DFT results

Formula	Symmetry	Case	Method	Result
zinc-blende BeS	F4̄3m, cubic	ruthenium-on-beryllium substitution, sublattice concentration 1/27	PBEsol+DMFT	largest lasting moment of a d shell in the paramagnet 1.494 μB; largest instantaneous moment of a d shell 1.888 μB
MgFe₆Ge₆(101̄1)	P6/mmm, hexagonal	3.8 Å thick film	PBEsol+DMFT	largest lasting moment of a d shell in the paramagnet 1.991 μB; largest instantaneous moment of a d shell 2.406 μB
SrCoTeO₅	C2/c, monoclinic	-	PBEsol+DMFT	largest lasting moment of a d shell in the paramagnet 2.854 μB; largest instantaneous moment of a d shell 2.883 μB
L12 CrPt₃	Pm3̄m, cubic	tantalum-on-chromium substitution, sublattice concentration 1/8	PBEsol+DMFT	largest lasting moment of a d shell in the paramagnet 3.744 μB; largest instantaneous moment of a d shell 3.936 μB
Cr3GaHfSe8	R3m	neutral F interstitial, 26-atom cell	PBEsol+DMFT	largest lasting moment of a d shell in the paramagnet 3.903 μB; largest instantaneous moment of a d shell 4.022 μB
Mn3Ge	Pm-3m	(311) surface, 4.3 Å film	PBEsol+DMFT	largest lasting moment of a d shell in the paramagnet 3.235 μB; largest instantaneous moment of a d shell 3.465 μB
CoAl	P3m1, trigonal	-	PBEsol+DMFT	largest lasting moment of a d shell in the paramagnet 0.738 μB; largest instantaneous moment of a d shell 1.570 μB; mass enhancement of the quasiparticles 2.077
cinnabar (HgS)	P3₂21, trigonal	palladium-on-mercury substitution, sublattice concentration 1/12	PBEsol+DMFT	largest lasting moment of a d shell in the paramagnet 0.029 μB; largest instantaneous moment of a d shell 0.839 μB
Ba2LaCo2TaO8	P4/mmm	-	PBEsol+DMFT	largest lasting moment of a d shell in the paramagnet 2.849 μB; largest instantaneous moment of a d shell 2.885 μB
Hf₂MnCo₃	R3̄m, rhombohedral	iridium-on-cobalt substitution, sublattice concentration 1/12	PBEsol+DMFT	largest lasting moment of a d shell in the paramagnet 2.157 μB; largest instantaneous moment of a d shell 2.777 μB
MnNi₃S₄	P4̄3m, cubic	-	PBEsol+DMFT	largest lasting moment of a d shell in the paramagnet 0.204 μB; largest instantaneous moment of a d shell 2.013 μB
GeSe₂	I4̄2d, tetragonal	copper-on-germanium substitution, sublattice concentration 1/10	PBEsol+DMFT	largest lasting moment of a d shell in the paramagnet 0.009 μB; largest instantaneous moment of a d shell 0.339 μB